Computed values

Within r2SCAN ΔSCF, In on Cd's site next to interstitial H in zinc-blende CdTe (F-43m) (charge 0, atom: Te with 3 Cd at 2.81 Å and 1 In at 3.57 Å, 2.5 Å from the defect) (remark: such values missed their lab check, which had only other elements) is found to have a ΔEB(Te 3d) relative to the perfect crystal of -0.28 eV, an initial-state contribution to the Te 3d core-level shift relative to the perfect crystal of -0.25 eV and a core-hole screening component of the tellurium 3d XPS chemical shift vs. the defect-free crystal of -0.03 eV.